Calculations on Y2W2O7 (space group #12) with r2SCAN+U yield a F_vib including zero-point energy at 50 K of 63 meV/atom, a F_vib including zero-point energy at 100 K of 62 meV/atom, a F_vib including zero-point energy at 200 K of 52 meV/atom, a F_vib including zero-point energy at 298 K of 34 meV/atom, a F_vib including zero-point energy at 600 K of -56 meV/atom and a F_vib including zero-point energy at 1000 K of -231 meV/atom. Calculations on electrons in Bi2Sn4Se7 (space group #12) with HSE06+SOC yield a thermoelectric power at 600 K and a carrier density of 1e+18 cm⁻³ of -51 μV/K, a thermoelectric power at 600 K and a carrier density of 1e+19 cm⁻³ of -56 μV/K, a thermoelectric power at 600 K and a carrier density of 1e+20 cm⁻³ of -84 μV/K and a thermoelectric power at 600 K and a carrier density of 1e+21 cm⁻³ of -34 μV/K. Calculations on TlBe2(BO3)F2 (space group #155) with r²SCAN (remark: signs depend on the cell's orientation) yield an electronic contribution to the electro-optic coefficient r11 of -0.40 pm/V and an electronic contribution to the electro-optic coefficient r41 of 0.00 pm/V. With r²SCAN, we obtain for MgZn2N2 (space group #164) a highest longitudinal-optic (LO) polar mode frequency of 611 cm^-1. Calculations on Cd5Te4Se (space group P3m1) with HSE06+SOC yield an undoped thermopower at 600 K with ∇T along a of -369 μV/K and an undoped thermopower at 900 K with ∇T along a of -283 μV/K. With r2SCAN+U and PBEsol+U, we obtain for PtCrSbO6 (space group #102) a highest longitudinal-optic (LO) polar mode frequency of 788 cm^-1. Calculations on electrons in CuMg2InS4 (space group #121) with HSE06+SOC yield a thermoelectric power at 300 K and a carrier density of 1e+18 cm⁻³ of -310 μV/K, a thermoelectric power at 300 K and a carrier density of 1e+19 cm⁻³ of -134 μV/K and a thermoelectric power at 300 K and a carrier density of 1e+20 cm⁻³ of -36 μV/K. With r2SCAN and r2SCAN+rVV10, we obtain for ordered W0.75Mo0.25SeS (space group #156) a largest electro-optic tensor element rij of 0.13 pm/V, a largest product of the cubed refractive index and the Pockels coefficient of 4.75 pm/V and a maximum electro-optic figure of merit n³r/ε (ε along the field) of 0.36 pm/V. With r²SCAN, we obtain for GaCr5Se8 (space group #216) (absolute temperature 300 K) a 100 × F_cubic/F_harmonic at classical thermal displacements of 18, a four-phonon scattering as a percentage of all scattering of heat-carrying phonons of 4 and a 100 × κC/(κP + κC) of 2. Calculations on YHfSbO6 (space group P-31c) with r²SCAN yield an rms atomic displacement of yttrium per Cartesian direction at 298 K of 0.069 Å, an rms atomic displacement of hafnium per Cartesian direction at 298 K of 0.067 Å, an rms atomic displacement of antimony per Cartesian direction at 298 K of 0.058 Å and an rms atomic displacement of oxygen per Cartesian direction at 298 K of 0.078 Å. Calculations on ZnC4O4·2H2O (space group #15) with r²SCAN yield an optical dielectric constant of 2.76, an ionic contribution to the dielectric constant of 2.88, a n of 1.66, a n_max − n_min of 0.329, a below-gap reflectance of 0.062 and an electronic part of the polarisability (αel) of 13.4 Å³ per formula unit. With r2SCAN and r2SCAN+rVV10, we obtain for C6H14AgClN2O4 (space group P21/m) a highest longitudinal-optic (LO) polar mode frequency of 3480 cm^-1. Calculations on RbTbS2 (space group R-3m) with r2SCAN+rVV10 yield a F_vib including zero-point energy at 50 K of 29 meV/atom, a F_vib including zero-point energy at 100 K of 24 meV/atom, a F_vib including zero-point energy at 200 K of 3 meV/atom, a F_vib including zero-point energy at 298 K of -29 meV/atom, a F_vib including zero-point energy at 600 K of -170 meV/atom and a F_vib including zero-point energy at 1000 K of -417 meV/atom. Calculations on LaGeBO5 (space group P31) with r²SCAN yield a mean CLTE (1000 K) of 6.1 ppm/K and a mean CLTE (1300 K) of 6.2 ppm/K. Calculations on Ba4Ir3NbO12 (space group #166) with r²SCAN (remark: may be too low, without LO-TO splitting) yield a phonon cut-off frequency ν_max of 796 cm^-1. Calculations on holes in In(NH3)(NH2)F2 (space group #14) with r2SCAN+SOC yield a thermoelectric power at 600 K and a carrier density of 1e+18 cm⁻³ of 724 μV/K, a thermoelectric power at 600 K and a carrier density of 1e+19 cm⁻³ of 526 μV/K, a thermoelectric power at 600 K and a carrier density of 1e+20 cm⁻³ of 328 μV/K and a thermoelectric power at 600 K and a carrier density of 1e+21 cm⁻³ of 128 μV/K.